1. SrHf(BO₃)₂ (R-3, rhombohedral): HSE06 calculated electronic band gap 7.09 eV
2. SrCN₂ (Pnnm, orthorhombic): r²SCANh calculated electronic band gap 4.48 eV
3. TcAlSi (P4/nmm, tetragonal): HSEsol calculated electronic band gap 1.36 eV
4. CaZr₂O₅ (P2₁/c, monoclinic): HSE06 calculated electronic band gap 4.96 eV
5. LuHfTaO3 (P-6): r²SCAN calculated electronic band gap 0.18 eV
6. BaEuF₄ (I4₁/amd, tetragonal): HSE06 calculated electronic band gap 2.63 eV
7. ZnAl₂GeSb₄ (I-42m, tetragonal): HSE06 calculated electronic band gap 0.79 eV
8. HfTa₃Fe₅Sb₄ (R3m, rhombohedral): r²SCAN calculated electronic band gap 0.00 eV
9. GeVO4 (I41md): r²SCAN+U calculated electronic band gap 1.50 eV
10. LiMg₄Ru₂H₁₃ (P6₃/mmc, hexagonal): HSE06 calculated electronic band gap 4.53 eV
11. BS (C2/m, monoclinic): HSE06 calculated electronic band gap 3.30 eV; vs expt.: BS (rhombohedral (r-BS), R-3m): optical gap = 3.1 eV (powder, absorption onset at 400 nm, p-type, UV-vis absorption)
12. AgIrS₂ (R-3m, rhombohedral): evGW0 calculated electronic band gap 1.64 eV
13. MgHgCd₂S₄ (I-42m, tetragonal): HSE06 calculated electronic band gap 2.18 eV
14. KDP-type NH₆AsO₄: HSE06 calculated electronic band gap 6.33 eV
15. K₄ZnMnV₄O₁₄ (C2/m, monoclinic): r²SCAN+U calculated electronic band gap 2.50 eV
16. Bi₂Ti₃O₉ (P2₁/m, monoclinic): r²SCANh calculated electronic band gap 2.98 eV